Simulation summary

H-passivated Si(100)-2×1 with each dimer atom bonded to one H, reaction Si-H* + GeCl4 → Si-Cl* + GeHCl3, 1.18 nm² of surface per supercell
functional: HSE06-D3(BJ)//r2SCAN+rVV10
remark: r2SCAN+rVV10 missed its lab check on barriers
activation energy E_a referenced to the adsorbed state: 1.38 eV
TS energy relative to separated reactants: 0.90 eV

a-SiO2 with a surface OH coverage of 4.1 per nm², reaction OH* + HCOOH → O2CH* + H2O, 1.45 nm² of surface per supercell
functional: rev-vdW-DF2//r2SCAN+rVV10
remark: r2SCAN+rVV10 missed its lab check on barriers; a higher saddle may lie on the way; an unconfirmed saddle; one patch of a glass that a learned potential made; other bonds change too; the slab has a lower form
activation energy E_a referenced to the adsorbed state: 0.94 eV
TS energy relative to separated reactants: 0.10 eV